First-principles data

As_Ir in IrSi(011) (Si-terminated, site depth 3.5 Å), cell edges b₀ < a₀ < c₀
functional: RPBE on rescaled rev-vdW-DF2 geometries
remark: the same calculation in rev-vdW-DF2 missed its lab check on pure metals; a whole plane shifted sideways, so it may depend on the slab's size
E$_{subst}$ for As replacing Ir, with μ(As) = E(AsH$_{3}$, gas) − (3/2)E(H$_{2}$, gas) and μ(Ir) = E(solid Ir) per atom: 1.87 eV